* Si(111), with one OH on each top Si atom, reaction O-H* + MoO2Cl2 → O-MoO2Cl* + HCl (first ligand exchange), 1.15 nm² slab cell: transition-state theory on HSE06-D3(BJ)//r2SCAN+rVV10 with a ωB97M-V cluster correction (remark: r2SCAN+rVV10 missed its lab check on barriers) log10 of the reaction rate per free site in s⁻¹ from the gas at 1 Torr and 200 °C 1.5, log10 of the reaction rate per free site in s⁻¹ from the gas at 1 Torr and 300 °C 1.2, log10 of the reaction rate per free site in s⁻¹ from the gas at 1 Torr and 400 °C 1.1, base-10 logarithm of the rate constant (s⁻¹) at 100 °C, with the adsorbed state as the initial state 1.7, base-10 logarithm of the rate constant (s⁻¹) at 200 °C, with the adsorbed state as the initial state 4.1, base-10 logarithm of the rate constant (s⁻¹) at 300 °C, with the adsorbed state as the initial state 5.6
* α-cristobalite SiO₂(101) with 4.9 Q3 silanols (single Si-OH) per nm², reaction O-Si(nPr)(OMe)2* + H2O → O-Si(nPr)(OH)(OMe)* + MeOH (co-reactant's ligand exchange; following O-H* + Si(nPr)(OMe)3 → O-Si(nPr)(OMe)2* + MeOH; the grafted Si is bonded to one O of the surface), 1.63 nm² slab cell: transition-state theory on RPBE//r2SCAN+rVV10 (remark: r2SCAN+rVV10 missed its lab check on barriers; a higher saddle may lie on the way) log10 of the reaction rate per free site in s⁻¹ from the gas at 1 Torr and 100 °C -15.8, log10 of the reaction rate per free site in s⁻¹ from the gas at 1 Torr and 200 °C -12.4, log10 of the reaction rate per free site in s⁻¹ from the gas at 1 Torr and 300 °C -10.2, log10 of the reaction rate per free site in s⁻¹ from the gas at 1 Torr and 400 °C -8.6, base-10 logarithm of the rate constant (s⁻¹) at 100 °C, with the adsorbed state as the initial state -8.1, base-10 logarithm of the rate constant (s⁻¹) at 200 °C, with the adsorbed state as the initial state -4.0